DFT results

formula	system	method	θ_max(C–Ga–O) [°]
gaseous GaMe3(OH2)⁺	doublet, cation of: aquatrimethylgallium	ωB97X-D3(BJ)	101